bare W(110), surface W atom (bonded to H and 10 W, and to Si of the adsorbate; level with the adsorbate-free surface's top heavy atom) beside reacted SiHCl3 (split into Cl2HSi (on W) and Cl (on W)), coverage 0.88 per nm²
functional: RPBE ΔSCF on r2SCAN+rVV10 geometries
remark: its lab check passed, but had no case like this; other products may be lower
binding energy E_b of the tungsten 4f7/2 level with respect to the Fermi energy after calibration to one experimental line: 31.03 eV
W 4f7/2 binding energy shift relative to the substrate peak: -0.37 eV